{"compound": "GaAlN2", "space_group": "C222", "system": "under -1.5% of biaxial strain in the (110) plane ({100} on the underlying cubic axes)", "method": "PBE", "theoretical largest eigenvalue gap in the neighborhood of the Fermi level [eV]": 2.974, "theoretical occupied-unoccupied gap [eV]": 2.974}
{"compound": "rhombohedral In₂SeS", "space_group": "R3m", "system": "2D sheet, 3-layer slab", "method": "PBE+D3(BJ)", "remark": "doubtful", "ionization potential (IP) [eV]": 5.5}